First-principles data

Au5Zn4Ga (P4/mmm, #123)
functional: r2SCAN
N_5d(E_F) of Au in states/(eV·Au atom): 0.055
N_3d(E_F) of Zn in states/(eV·Zn atom): 0.004
N_4s(E_F) of Ga in states/(eV·Ga atom): 0.17
N_4p(E_F) of Ga in states/(eV·Ga atom): 0.26

Cu(H3PO4)2(H2PO4)2 (P-1, #2)
functional: r²SCAN+rVV10
volume per atom: 9.2 Å3/atom

Fe4Pt5Au (P4/mmm)
functional: r2SCAN
average Fe Bader charge: 0.81 e
average Pt Bader charge: -0.65 e
average Au Bader charge: -0.01 e

K2U(PO4)2 (P-3, #147)
functional: r²SCAN+U
computed min. direct gap: 2.12 eV
computed SOC-corrected band gap: 1.79 eV

RbCuMgF6 (Imma, #74)
functional: r2SCAN
average Rb Bader charge: 0.94 e
average Cu Bader charge: 1.78 e
average Mg Bader charge: 1.79 e
average F Bader charge: -0.75 e

Ca3NiAl3Sn2 (P-62m, #189)
functional: r2SCAN
Sn 5p orbital occupancy per atom: 3.5
band center ε_5p − E_F of occupied Sn states: -1.91 eV

Rb3CeSc2S6 (C2/m, #12)
functional: r²SCAN+rVV10
valence band edge splitting ΔE_v between spin channels: 1.94 eV
conduction band edge splitting ΔE_c between spin channels: 0.05 eV

LaNiGe3 (Cmmm)
functional: r2SCAN
real part of the dielectric constant at a wavelength of 633 nm: 2.3
optical dielectric constant (imaginary part, 633 nm): 20